Calculated properties

ordered Bi2Se0.5S2.5 (C2/m, no. 12) was studied in r²SCAN shifted to the HSE06 gap + spin-orbit coupling, where its calculated absorption edge offset above Eg equals 0.00 eV, its energy at which direct absorption first reaches 10 per micrometre equals 1.12 eV, its direct optical absorption coefficient α at λ = 589 nm equals 53 per μm and its theoretical maximum power conversion efficiency of a 0.5 μm thick solar cell from direct absorption equals 13.6 %.
Within r²SCAN, Sc3IrIn3Si2 (P-62m, no. 189) is found to have an average Bader volume of Sc of 12.2 Å3, an average Bader volume of Ir of 25.4 Å3, an average Bader volume of In of 20.2 Å3 and an average Bader volume of Si of 26.5 Å3.
Within r²SCAN, Ca4IrZn (C2/c, no. 15) is found to have a hyperbolic bandwidth of 0.00 eV and a mean interband ε″ (800–2500 nm) of 38.
Au4In3Sn (Pmm2) was studied in r²SCAN, where its average volume per atom equals 21 Å^3/atom.
Sc3ZrSn2 (P-4m2, no. 115) was studied in r²SCAN, where its C11 equals 111 GPa, its C12 equals 69.8 GPa, its C13 equals 42.0 GPa, its C33 equals 171 GPa, its C44 equals 41.5 GPa and its C66 equals 55.6 GPa.
Within r²SCAN+rVV10, SnAs2Te4 (R-3m, no. 166) is found to have a bulk modulus B0 of 36 GPa.
C8H8N2O2 (P-1, no. 2) was studied in r²SCAN+rVV10 shifted to the HSE06 gap, where its RI (long-wavelength limit) equals 1.85, its electronic part of the relative permittivity (εel) equals 3.41, its refractive index n (λ = 589 nm) equals 1.91, its optical birefringence (λ → ∞) equals 0.479, its birefringence (λ = 589 nm) equals 0.552 and its Vd equals 18.
Within r²SCAN, La3Co2(CN)2N (I4/mmm, no. 139) is found to have an unscreened free-carrier plasma energy ħω_p of 3.29 eV, a lowest unscreened intraband plasma energy over electric-field directions of 2.11 eV, an energy of the lowest plasmon mode of 13.59 eV, a total solar absorptance of an opaque surface of 61 %, a T_vis of a 10 nm film of 38 % and a hyperbolic bandwidth of 0.00 eV.